Computed values

When a Fe_Co center in CoSr₃C₃N₃ (space group P6₃/m) (1 of 4 replaced) is calculated with DFT-PBEsol, the net spin moment of the cell is 0.954 μB and the largest spin moment on one atom is 0.111 μB.
When an Au_Mg center in CdMg₂S₂Se (space group Cmc2₁) (1 of 12 replaced) is calculated with DFT (LDA) (remark: doubtful), the net spin moment of the cell is 0.480 μB and the largest spin moment on one atom is 0.117 μB.
When a Ru_In center in InPd₃ (space group Pm-3m) (1 of 8 replaced) is calculated with DFT-HSE06 (remark: doubtful), the net spin moment of the cell is 3.245 μB.
When an As_O center in rutile SnO₂ (1 of 16 replaced) is calculated with DFT-r2SCAN, the net spin moment of the cell is 1 μB and the largest spin moment on one atom is 0.446 μB.